Simulation summary

At the r2SCAN+rVV10 level, Sr3NiAs2 in Pnma shows a N(E_F) of 0.077 per eV per atom. At the r2SCAN+rVV10 level, Sn6SeS5 in C2/m shows a N(E_F) of 0.002 per eV per atom. According to r2SCAN meta-GGA, HoFeSi in P4/nmm has a N(E_F) of 0.34 per eV per atom. At the r2SCAN meta-GGA level, SrCu₂Zn₉ in I4₁/amd, No. 141 shows a N(E_F) of 0.31 per eV per atom. According to r2SCAN meta-GGA, Zr₃Ni₂PdAl₃ in P6̄2m, No. 189 has a N(E_F) of 0.41 per eV per atom. According to r2SCAN meta-GGA, Ca₃Pt₄Sn₄ in I4̄3m, No. 217 has a N(E_F) of 0.49 per eV per atom. At the r2SCAN meta-GGA level, Zr₃N₂ in R3̄m, No. 166 shows a N(E_F) of 0.40 per eV per atom. At the r2SCAN meta-GGA level, ZrNbAl₄ in F4̄3m, No. 216 shows a N(E_F) of 0.34 per eV per atom.